DFT results

With hybrid DFT (HSE06), we obtain for H at an interstitial site complexed with the In vacancy (Hᵢ–V(In)) in InGaZnO₄ in P2/m (Ga and Zn ordered in rows, charge -1, spin 1/2, on the In site with 6 O at a mean 2.19 Å, about Cs symmetry, nucleus: Zn with 5 O at 1.97 to 2.20 Å, 2.02 Å from the atom with the most spin) (remark: the isotropic part lacks core polarization) an isotropic hyperfine coupling constant of ⁶⁷Zn of -17.5 MHz and an axial component (A∥ − A_iso)/2 of the ⁶⁷Zn hyperfine tensor of 1.98 MHz. Calculations on a Cu dopant on a Zn site (Cu(Zn)) in zincite (ZnO) (charge 0, spin 1/2, about Cs symmetry, nucleus: Zn with 4 O at 1.96 to 1.99 Å, 3.17 Å from the atom with the most spin) with hybrid DFT (HSE06) (remark: its structure isn't quite that of the measured centre; the isotropic part lacks core polarization) yield an isotropic hyperfine coupling constant of ⁶⁷Zn of -1.25 MHz and an axial component (A∥ − A_iso)/2 of the ⁶⁷Zn hyperfine tensor of -0.28 MHz.